rev-vdW-DF2 predicts that Ir(CH2CHCH2)(CO)3* on Al/Ir-terminated IrAl(110) (remark: some starts fell apart, so it may be short-lived) has a zero-point energy change on adsorption of 0.01 eV, a net Bader charge on the adsorbate of -1.28 e, a work function change on adsorption (one adsorbate per 1.79 nm²) of 0.03 eV and a highest harmonic wavenumber of the adsorbate of 3119 cm-1.
HSE06 ΔSCF on r2SCAN+rVV10 geometries predicts that a surface Hf atom (bonded to 6 O, and to 2 F of the adsorbate; 2.0 Å below the adsorbate-free surface's top heavy atom) beside the adsorbed product of the step O-MoF5* + H2O → O-MoF4(OH)* + HF (earlier: MoF6 binds at O-H and loses F as HF) on hydroxylated monoclinic HfO2(-111), with 2.3 terminal OH and 2.3 bridging OH per nm² (coverage 0.76 per nm²) (remark: its lab check passed, but had no case like this; its calibration, in a metal, may not carry over; the product may have lower forms; less sure for a transition metal in a compound) has a core-level Hf 4f7/2 binding energy (from the vacuum level of the adsorbate-free surface, calibrated to one measured line) of 21.71 eV.
HSE06 gives a defect pair of a substitutional C atom and the F interstitial (C_Si–F_i) in silicon (charge 0, spin 1/2, about Cs symmetry, nucleus: F with 2 Si at 1.75 to 1.83 Å, part of the defect, 1.83 Å from the atom with the most spin) (remark: this charge is never the stable one; probably depends on the cell's size; rough, as it's sensitive to the k-mesh; in a test radical the isotropic part was over 25% off the all-electron value) an isotropic ¹⁹F hyperfine coupling a of 193 MHz and an axial ¹⁹F hyperfine coupling b (A∥ = a + 2b) of 6.67 MHz.
PBE0-D3(BJ)//ωB97X-D3(BJ) predicts that gaseous IrFCl2⁻ (doublet, anion of: dichlorofluoroiridium) has an electronic energy of the quartet relative to the doublet of 0.12 eV.
ωB97M-V//ωB97X-D3(BJ) gives the gas-phase dissociation In(OEt)⁺ → In + OEt⁺ (rearranged) (remark: not checked against measurements) a dissociation energy at 0 K of 1.42 eV.
r2SCAN gives C on O's site in a stack of amorphous HfO2 between W(110) electrodes with 6.2 more O per nm² (1.0 Å from the outermost atomic plane of the electrode at interface 1, coordinated by 1 Hf and 2 W, 8.8×10¹³ cm⁻²) (remark: one site in one model; another form of the defect shifts it differently; only its sign was checked against measurements) a shift of the electron barrier (positive if the effective work function rises) of -0.03 eV.
harmonic transition-state theory on r2SCAN+rVV10//rev-vdW-DF2 predicts that the reaction SiCl3N(CH3)2* → N(CH3)2* + SiCl3* on Si-terminated NbSi2(10-12) (remark: the same calculation in rev-vdW-DF2 missed its lab check on barriers) has a log10 of the forward rate constant in s⁻¹ (200 °C) of -1.6, a log10 of the forward rate constant in s⁻¹ (300 °C) of 0.8, a log10 of the forward rate constant in s⁻¹ (400 °C) of 2.5, a log10 of the backward rate constant in s⁻¹ (300 °C, per site at unit coverages) of -6.4 and a log10 of the reaction probability per collision from the gas (300 °C) of -11.0.
scalar-relativistic PBE0 gives an isolated pair of neutral F and Zr atoms (lowest electronic state found, relative to the separate atoms) (remark: not checked against measurements) an interaction energy (1 Å apart) of 45.14 eV, an interaction energy (1.1 Å apart) of 25.68 eV, an interaction energy (1.2 Å apart) of 13.36 eV, an interaction energy (1.3 Å apart) of 5.267 eV, an interaction energy (1.4 Å apart) of 0.087 eV and an interaction energy (1.5 Å apart) of -3.108 eV.
rev-vdW-DF2 gives the reaction OSiO* → SiO* + O* on Mo(321) a O-Si distance in the transition state (breaking bond) of 2.12 Å, a magnitude of the transition state's imaginary frequency (rigid slab) of 204 cm-1, a net Bader charge on the adsorbate in the transition state of -1.63 e and a zero-point correction to the forward barrier of -0.04 eV.
r2SCAN predicts that a single H trapped at an O vacancy in amorphous Ga–Zn–O with an Ga:Zn cation ratio of 1:2 (charge: +1, H–Zn bonds: 1.65 Å and 1.66 Å, nearest O to H: 2.86 Å) (remark: a learned potential made the glass; this method's wavenumbers just missed their lab check) has a highest harmonic wavenumber of H of 1456 cm-1 and a Bader charge of H of -0.40 e.
ωB97X-D3(BJ) gives gaseous AlMe(nBu) (name: butyl(methyl)aluminium) a zero-point energy of 4.301 eV.
HSE06 on r2SCAN geometries predicts that an O atom (bonded to 2 In and 1 Zn; 3.17 Å from the defect) at an O vacancy (charge 0; the missing O was bonded to 1 In, 1 Ga and 1 Zn; nearest metals Zn at 1.6 Å, Ga at 1.9 Å, In at 1.9 Å, Ga at 2.6 Å and Ga at 3.0 Å) in InGaZnO4 in the amorphous phase (remark: such values missed their lab check; a learned potential made the glass) has a quadrupole coupling C_Q of ¹⁷O of 6.04 MHz.
r2SCAN gives an O atom (bonded to 3 In; 3.07 Å from the defect) at an O vacancy holding one H (charge -1; as H on metal; the missing O was bonded to 1 In and 2 Ga; nearest metals In at 1.5 Å, Ga at 1.7 Å, Ga at 2.7 Å, Ga at 3.5 Å and In at 3.7 Å) in amorphous In-Ga mixed oxide with a molar In-to-Ga ratio of 1:1 (remark: such values missed their lab check; a learned potential made the glass; metals trap two of the electrons, and in HSE06 such forms are almost never as stable as charge +1) a quadrupole coupling C_Q of ¹⁷O of 5.17 MHz and a field-gradient asymmetry η of 0.70.
r2SCAN gives cubic titanium nitride (#225) ([221] tensile deformation with full transverse and shear relaxation) a transverse strain (along [1-10], at 1% tensile strain) of -0.3 %, a transverse strain (along [1-10], at 2.5% tensile strain) of -0.7 %, a transverse strain (along [1-10], at 5% tensile strain) of -1.3 %, a transverse strain (along [1-10], at 7.5% tensile strain) of -1.8 %, a transverse strain (along [1-10], at 10% tensile strain) of -2.2 % and a transverse strain (along [1-10], at 12.5% tensile strain) of -2.7 %.
PBE0-D3(BJ)//ωB97X-D3(BJ) predicts that gaseous InHF (name: fluorohydridoindium) (remark: not checked against measurements) has a vertical ionization energy of 8.79 eV, an adiabatic ionization energy of 7.72 eV, a vertical electron affinity of 1.55 eV, an adiabatic electron affinity of 1.91 eV and an anion vertical detachment energy of 2.12 eV.
B2GP-PLYP-D3(BJ)//ωB97X-D3(BJ) gives the gas-phase dissociation LaMeCl2 → LaMeCl + Cl (remark: not checked against measurements) a bond dissociation energy at 0 K of 5.24 eV.
optB88-vdW//rev-vdW-DF2 gives the reaction Al(CH3CH(CH2)CH3)(acac)* → Al(acac)* + CH3CH(CH2)CH3* on Al-terminated RuAl(100) (acac: acetylacetonate) (remark: the same calculation in rev-vdW-DF2 missed its lab check) an activation barrier from the adsorbed reactant of 1.09 eV.
TASK predicts that a Si dangling bond (backed by three O) near the interface of nitrided SiO2 on Si0.75Ge0.25(110) strained to Si (6.1 Å into the amorphous SiO2 from interface 1) (remark: one site in one model; the same calculation in HSE06 missed its lab check) has an effective correlation energy U (charge 0) of 2.07 eV.
r2SCAN+rVV10//rev-vdW-DF2 gives solid Ga2(C8H18As)2(Et)4 (C8H18As has SMILES CC(C)(C)[As-]C(C)(C)C) (hypothetical P2/c molecular crystal with 2 formula units in the primitive cell, packing taken from the In analog) (remark: the same calculation in rev-vdW-DF2 missed its lab check on differences between like compounds; melting and decomposition are ignored) a log10 of the vapor pressure in Pa (25 °C) of -8.7, a log10 of the vapor pressure in Pa (150 °C) of -0.7, a log10 of the vapor pressure in Pa (200 °C) of 1.3, a log10 of the vapor pressure in Pa (250 °C) of 2.9 and a sublimation temperature at a vapor pressure of 1 Torr of 498 K.
r2SCAN-D4/SMD//B3LYP-D4 predicts that the aqueous reaction H2O + GeF(OH)2(SiH3) → GeF(OH)3 + SiH4 (undissociated molecules at 1 mol/L in pure water, no explicit solvent) (remark: checked against only a few measurements) has a Gibbs energy of reaction at 25 °C of -20.4 kJ/mol.
HSE06 on r2SCAN+rVV10 geometries gives the polar Pca2₁ phase of Hf0.5Zr0.5O2 with 6.25 cat.% Al and compensating vacancies on 1.56% of O sites (coherent with the (001) plane of the polar phase at +3% biaxial strain, in its own most stable orientation, one SQS supercell (Hf15Zr15Al2O63)) (remark: not checked against measurements) a theoretical band gap (counting any defect levels) of 5.1 eV.
LAK on r2SCAN geometries predicts that a Ga atom (bonded to 4 O at 1.82 to 1.90 Å) (the higher in coupling of 2 such) in amorphous In-Ga mixed oxide with a molar In-to-Ga ratio of 1:2 (quenched, defect-free, sample ID 2) (remark: such values missed their lab check; a learned potential made the glass) has a quadrupole coupling C_Q of ⁷¹Ga of -12.9 MHz.
DLPNO-CCSD(T)/CBS//B3LYP-D4 plus ωB97M-V/SMD solvation gives the aqueous Si(OH)3-H + H2O reaction (Si-H cleavage) (in neat water with 3 additional explicit waters, associative route) (remark: this method missed its lab check) a Gibbs energy of the reactant complex relative to the separated reactants (25 °C) of 11.4 kJ/mol, a Gibbs energy of the first transition state relative to the separated reactants (Si-O forms and 2 H transfers, 25 °C) of 100.4 kJ/mol, a Gibbs energy of the intermediate relative to the separated reactants (adduct, 25 °C) of 96.2 kJ/mol, a Gibbs energy of the second transition state relative to the separated reactants (Si-H breaks and H transfer, 25 °C) of 114.4 kJ/mol and a Gibbs energy of the product complex relative to the separated reactants (25 °C) of -71.3 kJ/mol.
scalar-relativistic Hartree-Fock gives an isolated pair of neutral Ca and Nb atoms (lowest electronic state found, relative to the separate atoms) (remark: not checked against measurements) an interaction energy (1.2 Å apart) of 60.15 eV, an interaction energy (1.3 Å apart) of 41.40 eV, an interaction energy (1.4 Å apart) of 28.57 eV, an interaction energy (1.5 Å apart) of 19.86 eV, an interaction energy (1.6 Å apart) of 13.96 eV and an interaction energy (1.8 Å apart) of 7.200 eV.
r2SCAN+rVV10 predicts that one Ag atom on free-standing monolayer h-BN with a Stone-Wales defect (at the transition state for passing through) (remark: the atom heals the defect) has a height above the sheet's mid-plane of 1.83 Å, a Bader charge of Ag of 0.69 e, a Hirshfeld moment of Ag of 0.14 μB, a net spin moment of 1 μB, a shortest Ag-N distance of 2.18 Å and a shortest Ag-B distance of 2.40 Å.
rev-vdW-DF2 predicts that HfBr4/W(110), clean surface (coverage 0.88 per nm², reacted: split into HfBr2 (on W) and 2 × Br (on W), 2 Br-Hf bonds opened) (remark: the same calculation in r2SCAN+rVV10 missed its lab check; other products may be lower) has a reactive adsorption energy from the gas (negative if exothermic) of -3.49 eV.
r2SCAN predicts that an O atom (bonded to 1 In and 2 Ga; 3.68 Å from the defect) at an O vacancy holding one H (charge -1; as H on metal; the missing O was bonded to 3 Ga; nearest metals Ga at 1.4 Å, Zn at 2.0 Å, Ga at 2.3 Å, Zn at 3.0 Å and Ga at 3.2 Å) in non-crystalline In–Ga–Zn oxide with [In]:[Ga]:[Zn] = 1:2:1 (remark: not checked against measurements; a learned potential made the glass; metals trap two of the electrons, and in HSE06 such forms are almost never as stable as charge +1; without the cell's charged background, about 0.2 eV higher per unit of positive charge; with the core hole its sign may differ) has an initial-state O 1s binding-energy shift (relative to its element's mean in the defect-free film) of 0.18 eV and an initial-state O 1s binding-energy shift (relative to the same atom without the defect) of -0.06 eV.
LAK on r2SCAN geometries gives an O atom (bonded to 1 In, 1 Ga and 2 Zn; 2.49 Å from the defect) at interstitial H (charge -1; as H on metal; nearest metals Zn at 1.7 Å, Zn at 1.8 Å, In at 2.6 Å, In at 2.9 Å and Ga at 3.0 Å) in non-crystalline In–Ga–Zn oxide with [In]:[Ga]:[Zn] = 5:1:6 (remark: such values missed their lab check; a learned potential made the glass; usually not the lowest form at this charge) a quadrupole coupling C_Q of ¹⁷O of -2.56 MHz.
HISS predicts that an O interstitial (O_i) in alpha-quartz silica (net magnetization 1 μB (q = +1), 0 μB (q = 0), metastable geometry for q = +1) (remark: such barriers missed their lab check, and real ones can be far lower) has a classical capture barrier from the configuration-coordinate curves (hole capture at charge 0) of 0.00 eV and a Marcus capture barrier (hole capture at charge 0) of 0.01 eV.
r2SCAN-D4//ωB97X-D3(BJ) predicts that the gas-phase dissociative electron attachment e⁻ + SiMe(OH)3 → Si(OH)3⁻ + CH3 (remark: not checked against measurements) has a thermochemical threshold energy at 0 K of 2.70 eV.
HSE06 gives a W-on-Ga substitution (W_Ga) in β-gallium oxide (#12) (Ga site, CN = 6 (O), d_avg = 2.00 Å, M = 1 μB (q = +2), 2 μB (q = +1)) (remark: the host also self-traps holes; such values missed their lab check) an emission width at 0 K (hole capture at charge +1) of 0.55 eV.
HSE06-D3(BJ)//r2SCAN+rVV10 predicts that the reaction C6H6N* + H* → aniline at a full inhibitor layer of aniline (bound by aniline + OH* → C6H6N* + H2O; 2.3 per nm²) on hydroxylated monoclinic ZrO2(-111), with 4.5 bridging OH per nm² (1.33 nm² cell) (remark: r2SCAN+rVV10 missed its lab check on layers' densities and losses) has an activation barrier of 0.33 eV, a reaction energy (to the adsorbed products) of -0.12 eV, a reaction energy (to the separated products) of 1.80 eV and a desorption energy of the gaseous product of 1.91 eV.